According to r2SCAN ΔSCF on r2SCAN+rVV10 geometries, a surface Ti atom (bonded to 6 Si, and to N of the adsorbate; 0.1 Å below the adsorbate-free surface's top heavy atom) beside reacted NO (split into N (on Si and Ti) and O (on Si and Ti)) on clean C54-TiSi$_2$(001) slab (coverage 0.64 per nm²) (remark: its lab check passed, but had no case like this; the thin slab distorts; the surface is metastable, as it has a lower form; other products may be lower) has an E$_B$(Ti 2p3/2) − E$_B$(substrate Ti 2p3/2) of 0.55 eV, an initial-state contribution to the Ti 2p3/2 core-level shift relative to the substrate peak of 0.96 eV and a final-state relaxation term in BE(Ti 2p3/2) − BE(substrate Ti 2p3/2) of -0.41 eV.
According to PBEsol ΔSCF on r2SCAN+rVV10 geometries, a surface Ti atom (bonded to 5 N, and to C of the adsorbate; level with the adsorbate-free surface's top heavy atom) beside intact adsorbed MeCHO on TiN(100) (clean surface) (coverage 0.86 per nm²) (remark: its lab check passed, but had no case like this) has an E$_B$(Ti 2p3/2) − E$_B$(substrate Ti 2p3/2) of 0.13 eV.